Simulation summary

| formula | case | theory | Cr Hirshfeld charge [e] | Hirshfeld charge on each O atom [e] | Hirshfeld charge on each ethylmethylamido ligand [e] | Hirshfeld ρs(Cr) | Hirshfeld atomic spin population of each O | Hirshfeld spin population on each ethylmethylamido ligand |
|---|---|---|---|---|---|---|---|---|
| gaseous CrO2(NEtMe)2⁻ | doublet, anion of: bis(ethylmethylamido)dioxochromium | ωB97X-D3(BJ) | 0.62 | -0.47 | -0.35 | 0.92 | -0.01 | 0.05 |